Calculated properties

TASK on r2SCAN geometries run on Mg-doped Ge (Fd-3m, 3.4×10²⁰ cm⁻³, 0.781 at.% substitutional Mg), periodically repeated neutral dopants, lattice constants fixed at the undoped r2SCAN values, no SOC, L-point conduction band edge (remark: not checked against measurements) finished: energy of the conduction valley at Γ relative to the band edge (undoped host) = -0.077 eV, change on doping in the energy of the conduction valley at Γ relative to the band edge = 0.003 eV, energy of the conduction valley at 0.81 of the way from Γ to X relative to the band edge (undoped host) = 0.439 eV, change on doping in the energy of the conduction valley at 0.81 of the way from Γ to X relative to the band edge = -0.008 eV
DFT-r2SCAN run on Te-doped GaAlAs2 (P-4m2, 1.4×10²¹ cm⁻³, 6.25% of As sites substituted), chemically ordered alloy, periodic neutral impurities, r2SCAN lattice of the undoped host, spin-orbit coupling neglected (remark: not checked against measurements) finished: energy of the conduction valley at Γ relative to the band edge (undoped host) = 0.074 eV, change on doping in the energy of the conduction valley at Γ relative to the band edge = -0.039 eV, energy of the conduction valley at 0.94 of the way from Γ to M relative to the band edge (undoped host) = 0.303 eV, change on doping in the energy of the conduction valley at 0.94 of the way from Γ to M relative to the band edge = -0.036 eV